Simulation summary

the [MoO<sub>3</sub>(H<sub>3</sub>SiO<sub>4</sub>)]⁻ anion in water (tetrahedral, singlet, ligand bound by 1 O, protonated at O ×3; ligand, in any protonation state: silicate) was studied in B3LYP-D4/C-PCM with no outer waters, where its Mo-O(ligand) coordination bond length equals 1.907 Å and its molybdenum–oxo bond distance equals 1.736 Å.